Simulation summary

With HSE06@PBE, we obtain for InGa2AlAs4 (space group Pm) (+0.8% uniaxial strain along [010]) a computed VBM–CBM gap of 1.3 eV.